DFT results

non-crystalline Ga-Zn oxide of metal composition Ga:Zn = 1:1, O atom (neighbours Ga at 1.80 Å (which has 4 O), Zn at 1.88 Å (4 O), Zn at 2.03 Å (4 O)), no defects, quench #2, broadening = 1 eV, energy calibrated to expt. ZnO peak
functional: r2SCAN with half a core hole
remark: such values missed their lab check; a learned potential made the glass
leading-edge position of the O K-edge XAS at σ_abs = 0.25 Mb: 532.01 eV
center of gravity of the O K-edge absorption from 528 to 548 eV: 539.01 eV
position of the 1st of 3 absorption peaks at the O K edge: 537.3 eV
position of the 2nd of 3 oxygen K-edge absorption peaks: 541.1 eV
O K-edge XAS peak energy E_peak (3rd of 3): 544.6 eV